Simulation summary

compound & space group & system & functional & result \\
\hline
Au3Ta & P4/nmm, no. 129 & - & DFT-r2SCAN & lowest optical phonon at the zone centre (negative if imaginary) 47.30 cm⁻¹ \\
Cd2BeSe3 & P3m1, no. 156 & - & DFT-r2SCAN & lowest optical phonon at the zone centre (negative if imaginary) 22.67 cm⁻¹; mean electronic relative permittivity 6.248; long-wavelength refractive index (mean over directions) 2.499 \\
Al2In3P2As3 & R3m, no. 160 & (0001)-plane biaxial strain: +1% & DFT-HSE06 & lowest optical phonon at the zone centre (negative if imaginary) 39.05 cm⁻¹ \\
SnIn4O8 & C2/m, no. 12 & ε_[001] = -1.6%, uniaxial & DFT-r2SCAN & lowest optical phonon at the zone centre (negative if imaginary) 63.31 cm⁻¹; mean electronic relative permittivity 4.023; long-wavelength refractive index (mean over directions) 2.006 \\